Computed values

wurtzite Al0.75Y0.25N(0001) film sandwiched between two Cu(111) electrodes under short-circuit boundary conditions, thickness 8 cation planes, cation-ordered alloy (zigzag chains of the less abundant cation), fcc-Cu strained in plane to the ferroelectric, atomically sharp interfaces, monodomain / RPBE on r2SCAN+rVV10 geometries (remark: not checked against measurements) / electric field across the film thickness (negative when opposing the polarisation) 0.6 MV/cm
free pair of neutral lithium and antimony atoms, lowest state found, referenced to the free atoms / scalar-relativistic Hartree-Fock (remark: not checked against measurements) / V(r = 1.4 Å) 9.961 eV / V(r = 1.5 Å) 7.398 eV / V(r = 1.6 Å) 5.302 eV / V(r = 1.8 Å) 2.575 eV / V(r = 2 Å) 0.988 eV / V(r = 2.2 Å) -0.022 eV